Simulation summary

| Compound | Symmetry | System | Functional | Remark | Result |
|---|---|---|---|---|---|
| Fe2Pd9Bi | P4/mmm | Ag substituting for Pd (site 4 of 4), 1 in 18 | DFT (PBEsol) | - | substitution energy 0.42 eV |
| hexagonal Zr₃Ti₃Ge₂Si | P6̄2m | - | HISS | - | theoretical band gap 0.00 eV |
| Sn2Ge6S4TeSe3 | Cm | - | DFT (PBEsol) | - | mean distance from Se to its 3 nearest neighbours 2.667 Å; mean distance from Te to its 3 nearest neighbours 2.813 Å |
| tetragonal Hf₃Ge₂ (hafnium germanide) | P4/mbm | Cd(Ge) defect, 1/12 substitution | r2SCAN meta-GGA | - | density of states within about 0.4 eV of the Fermi level 0.633 states/eV per atom |
| tetragonal Ca₂HfPt₄Ga₃ intermetallic | P4̄m2 | - | r²SCAN+SOC | - | density of states within about 0.4 eV of the Fermi level 0.475 states/eV per atom |
| zinc-blende GaAs | F-43m | W substituting for Ga, 1 in 16 | HSE06 hybrid DFT | doubtful: it includes the strain energy of another functional's geometry | substitution energy 4.00 eV |
| 4H-SiC | - | Ag(Si) defect (site 1 of 2), x_Ag = 6.25% | PBEsol+D3 | doubtful | net spin moment of the cell 1.048 μB |
| LuVO3 | Pnma | (001) surface, 5.1 Å film | HSE06 hybrid DFT | - | theoretical band gap 2.48 eV |
| monoclinic Rb₂FeI₄ (rubidium iron iodide) | P2₁ | V(I) (q = 0) defect (site 1 of 4), supercell size: 28 atoms | HSE06 hybrid DFT | doubtful | theoretical widest gap near the Fermi level 0.995 eV |
| cubic Cs₂WBr₆ (cesium tungsten bromide) | Fm3̄m | - | mBEEF | - | density of states within about 0.2 eV of the Fermi level 1.461 states/eV per atom |
| trigonal TaNbCN | P3m1 | P(C) defect, 1/9 substitution | PET-MAD-S 1.6 (machine-learned potential) | - | substitution energy 0.30 eV |
| orthorhombic TaRuSi (tantalum ruthenium silicide) | Pnma | Ru(Ta) (q = 0) defect, 24 atoms per supercell, pure elements as reference | PET-OMAD-S (machine-learned potential) | - | defect formation energy 0.91 eV |